Computed values

Formula & Case & Method & Remark & Ga 2p chemical shift in binding energy, referenced to the average of all Ga sites in the defect-free film [eV] \\
\hline
amorphous In-Ga-Zn oxide (In:Ga:Zn = 1:4:1) & Ga atom (with a share of the trapped electrons; neighbours O at 1.97, 2.01 and 2.04 Å; nearest metal Zn at 2.90 Å; 1.65 Å from the defect) at an O vacancy with one H 3.1 Å away (charge -1; as H on metal; the missing O was bonded to 3 Ga; the metals nearest to the vacant site are Ga at 1.6 Å, Ga at 2.3 Å, Ga at 2.6 Å, Ga at 3.0 Å and Zn at 3.2 Å) & HSE06 ΔSCF on r2SCAN geometries & not checked against measurements; a learned potential made the glass; it may ionize in a larger cell; metals trap two of the electrons, and in HSE06 such forms are almost never as stable as charge +1; includes a lasting rearrangement of the glass; without the cell's charged background, about 0.2 eV higher per unit of positive charge & -1.47 \\